Calculated properties

Crystal  Symmetry  System  Theory  Remark  Formation energy per atom [eV/atom]
Tl2HCl  P4/mbm  -  GGA-PBEsol  doubtful: it includes the strain energy of another functional's geometry  -0.2
monoclinic Zr2TiN3  C2/m, no. 12  50% unlike-species pairs, C2/m ordering  GGA-PBE  -  -1.7
CuAsF4  Cmmm  -  PET-MAD-S 1.6 (machine-learned potential)  -  -1.6
orthorhombic Cd4ZnS2Se3  Imm2, no. 44  -  PET-OMat-S+D3(BJ) (machine-learned potential)  -  -0.6
rhombohedral ZrNbCSi  R3m, no. 160  -  GGA-PBE  -  -0.6
cubic Sr2MgBiO6  Fm-3m, no. 225  -  DFT-LDA  -  -2.3
orthorhombic TiWGe2Si2  Amm2, no. 38  -  r²SCAN  -  -0.2
WReS2Te2  Pm  -  PBE+D3(BJ)  -  -0.3